{"formula": "RhCo3", "sg": "P4/mmm", "case": "(110) face, 3.6 Å thick", "xc": "PBEsol+SOC", "computed Eg [eV]": 0.0}
{"formula": "Sr5InAl8", "sg": "R-3m", "xc": "HSE12", "average DOS within approximately ±0.4 eV of the Fermi level [states/eV per atom]": 0.338}
{"formula": "Nb2Sn3Pb", "sg": "Fdd2", "xc": "optB88-vdW", "average DOS within approximately ±0.4 eV of the Fermi level [states/eV per atom]": 0.560}
{"formula": "ordered GeSe0.25Te0.75", "sg": "Pm", "case": "neutral Te vacancy (site 2 of 2), 32 atoms per supercell, pure elements as reference", "xc": "WC", "remark": "doubtful: it includes the strain energy of another functional's geometry", "E_f [eV]": 2.7}